Zr3S4Te2 in No. 164, at 6 GPa
functional: DFT (LDA)
volume: 21 Å³ per atom

CdZn4Te5 in No. 119
functional: mBEEF
calculated E_gap: 1.5 eV

In2Al2NSb3 in No. 156
functional: DFT (PBEsol)
remark: without LO-TO splitting
highest Γ-point phonon frequency: 505 cm⁻¹

Al8P5Sb3 in No. 6
functional: PET-OMAD-S (machine-learned potential)
G_VRH: 32.48 GPa
Young's modulus (Voigt–Reuss–Hill average): 84.10 GPa
Poisson's ratio from the Hill-averaged bulk and shear moduli: 0.295
hardness (Vickers, empirical estimate): 4.904 GPa
isotropic aggregate VP: 5.832 km s⁻¹
aggregate shear-wave velocity VS: 3.147 km s⁻¹

Ni2AgAl3 in No. 10
functional: DFT (LDA)
D(E) averaged from about 0.4 eV below to about 0.4 eV above EF: 0.318 states/eV per atom

W3Nb in Pmm2
functional: r2SCAN+rVV10+SOC
remark: doubtful
D(E) averaged from about 0.2 eV below to about 0.2 eV above EF: 0.683 states/eV per atom

MnS2 in R-3m
functional: rVV10+SOC
D(E) averaged from about 0.2 eV below to about 0.2 eV above EF: 0.310 states/eV per atom
maximum local spin moment: 2.861 Bohr magnetons
highest atom-resolved orbital moment mL in absolute value: 0.001 Bohr magnetons
measured: MnS2 (Pa-3): ordered moment 5 μB (for Mn, 4.2 K)

Ge3Si2C in No. 156, +0.5% equibiaxial strain in (10-10)
functional: HISS
strain energy per atom: 0.699 meV/atom
⟨σ∥⟩ (tension positive): 1.244 GPa

NaYSeTe in I212121
functional: hybrid DFT (HSE06)
calculated E_gap: 2.7 eV

ZrTiPt2Si2 in No. 115, -3% equibiaxial strain in (001)
functional: DFT (r2SCAN)
calculated smallest direct gap: 1.182 eV

InBr2 in No. 12
functional: HSE06+D3
remark: without LO-TO splitting
highest Γ-point phonon frequency: 247 cm⁻¹

Zn5Se4Te in No. 160
functional: Stillinger-Weber (force field)
K0: 74 GPa

HgPb2I4 in No. 12
functional: SOGGA11
direction-averaged optical dielectric constant: 4.176
mean long-wavelength refractive index: 2.043

CsBe4P3 in No. 123
functional: hybrid DFT (HSE06)
calculated smallest direct gap: 1.610 eV

Ag3BiSe4 in No. 12
functional: DFT (r2SCAN)
D(E) averaged from about 0.2 eV below to about 0.2 eV above EF: 0.381 states/eV per atom

Ca2Zn2SeTe3 in Cm
functional: r2SCAN+D4
conduction-band effective mass: 0.27 m_0

CdAlSbTe in No. 160
functional: M08-HX
calculated E_gap: 4.0 eV

W5Au in No. 65, in the Ta5Au lattice
functional: DFT (PBEsol)
lowest optical-branch frequency at the BZ center (negative for an imaginary mode): -29.77 cm⁻¹

MoSnS2Se2 in No. 6
functional: rev-vdW-DF2
calculated E_gap: 0.0 eV

YAu in No. 194
functional: MACE-MPA-0 (machine-learned potential)
ΔHf: -0.7 eV atom⁻¹

beta-Al2TiO5 in Cmcm, +0.75% biaxial strain in the (100) plane
functional: hybrid DFT (HSE06)
calculated smallest direct gap: 5.023 eV

CaNb2O6 in No. 12
functional: MGGAC
conduction-band effective mass: 1.26 m_0

HfAuLi2 in No. 216, in the HfAuZn2 lattice
functional: DFT (LDA)
remark: without LO-TO splitting
highest Γ-point phonon frequency: 403 cm⁻¹

YGa6AlN8 in No. 111
functional: GFN1-xTB (tight binding)
K0: 101 GPa